| Compound | Case | Theory | Remark | Result |
|---|---|---|---|---|
| amorphous InGaZnO4 with an unpassivated surface | etch step HCl(g) → Cl (on 2 Zn) + H (on 1 O) (HCl splitting its H-Cl bond, starting over Ga and O), 1.16 nm² supercell | r2SCAN+rVV10 | not checked against measurements; no saddle was found; one patch of a glass that a learned potential made; the barrier from the intact adsorbed state is unknown | activation barrier (from the start of the path) 0.00 eV |
| amorphous indium gallium zinc oxide with an atomic ratio of In:Ga:Zn = 2:1:1 | O atom (bonded to 4 In at 2.15 to 2.27 Å), non-defective cell, melt-quench realization 7 | r²SCAN | such values missed their lab check; a learned potential made the glass | quadrupole coupling C_Q of ¹⁷O -2.98 MHz; field-gradient asymmetry η 0.88 |
| GaAs | pair made of a Sn-for-Ga substitution and a vacant Ga site, lowest-energy state along the hop path | r²SCAN | a rival form or path lies close; this method missed its lab check | lowest principal value of the elastic dipole (positive if it expands the crystal) (charge -2, Fermi level at the valence band top) -2.8 eV; middle principal value of the elastic dipole (positive if it expands the crystal) (charge -2, Fermi level at the valence band top) -2.1 eV; highest principal value of the elastic dipole (positive if it expands the crystal) (charge -2, Fermi level at the valence band top) -1.6 eV |
| Si | Re in an interstitial position, M_tot = 0 μ_B at q = +1, M_tot = 1 μ_B at q = 0 | HISS | such values missed their lab check | emission width at 0 K (electron capture at charge +1) 0.06 eV; emission width at 0 K (hole capture at charge 0) 0.06 eV |
| w-GaN:Lu with Lu at 8.33% of cation sites | (0001) film, εxx = εyy = +3%, single SQS cell (Ga44Lu4N48) | PBEsol | not checked against measurements | electromechanical coupling kt² 7.1 % |
| monoclinic HfO2 | Co in an interstitial position, charge +2, spin 1/2, about Ci symmetry, nucleus: Co with 4 O at 1.87 to 1.89 Å and 2 Hf at 2.53 Å, part of the defect and with the most spin | r2SCAN on HSE06 geometries | - | net spin on the atom (in its Voronoi cell) 1.009 electrons |
| a-TiO2 with an OH site density of 4.1 sites/nm² | reaction [C4H9S]* + Ru(EtCp)2 → EtCp* + [C4H9S]Ru(EtCp) (Ru(EtCp)2 = bis(ethylcyclopentadienyl)ruthenium) at a full inhibitor layer of butanethiol (bound by BuSH + OH* → C4H9S* + H2O; 2.7 per nm²), less one molecule per cell,, 1.46 nm² surface unit cell, gas-phase pressure of 10 Pa | transition-state theory on rev-vdW-DF2//r2SCAN+rVV10 | not checked against measurements; a higher saddle may lie on the way; from a constrained structure, not a true saddle; one patch of a glass that a learned potential made; the constraint may raise the top; the products lie above the transition state; with estimated vibrations | log10 of the net rate per site in s⁻¹, ignoring competing reactions (150 °C) -18.7; log10 of the net rate per site in s⁻¹, ignoring competing reactions (250 °C) -15.4; log10 of the net rate per site in s⁻¹, ignoring competing reactions (350 °C) -13.2 |
| W in place of one Ni atom in the top plane of the Ni-terminated δ-Ni2Si(100) surface | axes b < a < c | rev-vdW-DF2 | run without spin, though it may be magnetic | height of W above the clean surface's top atoms 0.19 Å; displacement of W from the lattice site 0.19 Å; distance from W to the nearest Si 2.44 Å; distance from W to the nearest Ni 2.54 Å; Bader charge of W 0.27 e; largest displacement of a host atom 0.13 Å |